{"compound": "Ca2SnSe2S", "space_group": "No. 44", "method": "LDA", "atomic volume [Å³/atom]": 24.2}